DFT results

Σ3 (111)/[1-10] STGB in RuAl crystallising in the CsCl type, mode I loading normal to the GB, 0 K, lateral lattice clamped, bicrystal with 28 sites, narrowest span 4.2 Å, interboundary distance 12 Å, 450 eV cutoff by r²SCAN → mean lateral stress at the highest normal stress, tension positive 14.0 GPa, τ on the boundary plane at the highest normal stress 0.0 GPa
the Σ43 (335)[1-10] symmetric tilt grain boundary in fcc Cu, pulled along its normal at 0 K with the lateral lattice held, 44-site bicrystal 2.5 Å across at its narrowest with boundaries 12 Å apart, 450 eV cutoff by r²SCAN (remark: the cell's two boundaries interact) → mean lateral stress at the highest normal stress, tension positive 10.1 GPa, τ on the boundary plane at the highest normal stress 0.0 GPa